Computed values

Compound; System; Functional; Remark; Result
silicon (100)-(2×1) surface with one OH group and one hydrogen atom per dimer and the groups lined up on one side of the row; "band of the rock of CH3 bonded to Si (mixed with the antisymmetric Si-C stretch of CH3 bonded to Si; the 3rd highest in wavenumber of 3 such; 3 modes per cell) at the reacting site after the step O-H* + SiMe3(NMe2) → O-SiMe3* + HNMe2, 1.2 nm² cell"; DFT (PBEsol); "not checked against measurements; the product may have lower forms; rough, from few k-points"; in-plane IR intensity per cell (x + y) 0.1 km/mol
α-cristobalite SiO2(101) with 4.9 NH2 per nm²; band of the rock of NH2 bonded to Si (4 modes per cell) at the reacting site after the step N-H* + HfCl4 → N-HfCl3* + HCl, 1.6 nm² cell; DFT (PBEsol); "not checked against measurements; one of several forms of this termination; the product may have lower forms; less sure, as it couples to atoms that were held"; out-of-plane IR intensity per cell 21 km/mol
β-Si3N4(0001) with 6.0 NH2 and 6.0 NH per nm²; band of the antisymmetric deformation of CH3 bonded to N (8 modes per cell) at the reacting site after the step N-H* + HfCp(NMe2)3 → N-Hf(C5H5)(NMe2)2* + HNMe2, 1.5 nm² cell; r²SCAN+rVV10; "not checked against measurements; the product may have lower forms"; out-of-plane IR intensity per cell 23 km/mol
germanium (100)-(2×1) surface with one OH group and one hydrogen atom per dimer and the groups lined up on one side of the row; band of the Ge-O stretch of OH bonded to Ge (2 modes per cell) at the reacting site after the step O-H* + SiMe3(NMe2) → O-SiMe3* + HNMe2, 1.3 nm² cell; rev-vdW-DF2; "not checked against measurements; the product may have lower forms"; out-of-plane IR intensity per cell 32 km/mol